Computed values

| Compound | Symmetry | System | Method | Remark | VBM depth below vacuum [eV] |
|---|---|---|---|---|---|
| Cu6GeWS8 | P63mc | (10-10)-oriented surface, a half-occupied layer of Cu4S4 termination above CuWS2, from the bulk band edges | hybrid DFT (HSE06) | - | 5.36 |
| Bi2O2(SO4) | C2/c | (001) surface, ending in Bi over O, from the bulk band edges | DFT (r2SCAN) | - | 5.95 |
| SrAgVO4 | P21/m | (010)-oriented surface, O termination above SrAgVO2, from the bulk band edges | DFT (r2SCAN) | - | 6.51 |
| ordered Cd0.5Zn0.5S | P-4m2 | (112)-oriented surface, S termination above CdZn, from the bulk band edges | hybrid DFT (HSE06) | - | 6.64 |
| TiSn3O8 | Immm | (010)-oriented surface, 2 O termination above TiSn3O4, from the bulk band edges | DFT (r2SCAN) | - | 8.16 |
| AgInS2 | Pna21 | (110)-oriented surface, AgS termination above AgS and InS, from the bulk band edges | DFT (r2SCAN) | - | 6.36 |
| pyrite PtP2 | - | (111)-oriented surface, 3 P termination above P, from the bulk band edges | DFT (r2SCAN) | - | 5.70 |
| chalcopyrite CdSiAs2 | - | (101)-oriented surface, a half-occupied layer of As termination above Cd, from the bulk band edges | hybrid DFT (HSE06) | - | 4.88 |
| Ba2NdMoO6 | P-1 | (010)-oriented surface, a half-occupied layer of Nd termination above BaO2, from the bulk band edges | r²SCAN+U | The ionisation energy lies outside the usual range, so it may be wrong; 4f levels left out | 1.71 |
| ordered ZnTe0.2Se0.8 | I-4m2 | (100)-oriented surface, Zn5TeSe4 termination above Zn5TeSe4, from the bulk band edges | hybrid DFT (HSE06) | - | 5.89 |
| La3ScO6 | R-3 | (11-20)-oriented surface, a half-occupied layer of La termination above O, from the bulk band edges | DFT (r2SCAN) | - | 3.38 |
| NaNbS2 | P63/mmc | (10-14)-oriented surface, S termination above S and Na2Nb2, from the bulk band edges | DFT (r2SCAN) | - | 3.58 |